Computed values

Task: estimate the HSE06 on r2SCAN geometries result for an In atom (neighbours O at 2.09, 2.11, 2.19, 2.23 and 2.36 Å; nearest metal Ga at 2.90 Å; 2.26 Å from the defect) at an O vacancy (charge +2; the missing O was bonded to 1 In, 1 Ga and 2 Zn; nearest metals In at 2.3 Å, Zn at 2.4 Å, Zn at 2.5 Å, Ga at 2.8 Å and Zn at 3.4 Å) in underdense amorphous InGaZnO4 of density 5.24 g/cm³ (remark: such values missed their lab check, which had only other elements; a learned potential made the glass).
Answer: C_Q(¹¹⁵In) 302 MHz and electric field gradient asymmetry parameter 0.43

Q: What does DD-RSH-CAM give for a P-on-Mo substitution in hexagonal MoTe2 (remark: a charge may not be stable; this method missed its lab check)?
A: The (2-/-) CTL above the VBM is 1.07 eV and the (2-/-) CTL below the CBM is 0.07 eV.

Task: estimate the PBEsol ΔSCF on r2SCAN geometries result for a Sc-on-Al substitution in sapphire (Al2O3) (charge 0, atom: O with 3 Al at 1.84 to 1.98 Å and 1 Sc at 2.13 Å, 2.1 Å from the defect) (remark: such values missed their lab check).
Answer: O 1s core-level shift (CLS) referenced to the ideal bulk crystal -0.25 eV

Task: estimate the PBE0-D3(BJ) result for gaseous MgEtCl.
Answer: dipole moment 2.36 D, HOMO energy level -6.99 eV, calculated E_gap (HOMO-LUMO) 5.85 eV, zero-point correction 170.8 kJ mol⁻¹, S°_298 330 J/(mol K) and harmonic ν̃ of the most intense IR band 603 cm^-1